Within r2SCAN+rVV10, the reaction Zr(NMe2)2* + 2 F* → Zr vacancy + ZrF2(NMe2)2(g) at a top Zr atom (originally bonded to 6 F) on a-ZrF4 (A = 1.39 nm² per surface cell) (remark: not checked against measurements; a state may be metastable; one site of one small amorphous model) is found to have an etch product desorption energy of 3.39 eV.
Within RPBE//r2SCAN+rVV10, the reaction Ni(OCH3)2* → Ni(OCH3)2(g) at the added Ni atom (originally bonded to 4 Cl) on NiCl2(10-14) with one added NiCl2 unit (1.44 nm² cell) (remark: not checked against measurements) is found to have an etch product desorption energy of 0.49 eV.
Within RPBE//r2SCAN+rVV10, the reaction Cu(CO)* + Cl* → Cu vacancy + CuCl(CO)(g) at a top Cu atom (originally bonded to 3 Cl) on CuCl(110) (1.60 nm² cell) (remark: not checked against measurements; the whole slab distorted, so it may not be the real surface) is found to have an etch product desorption energy of 0.30 eV.
Within RPBE//r2SCAN+rVV10, the reaction Sn(tfac)* + 3 F* → Sn vacancy + SnF3(tfac)(g) (tfac = trifluoroacetylacetonate) at a top Sn atom (originally bonded to 6 F) on (001) SnF4 (A = 1.65 nm² per surface cell) (remark: not checked against measurements) is found to have an etch product desorption energy of 0.94 eV.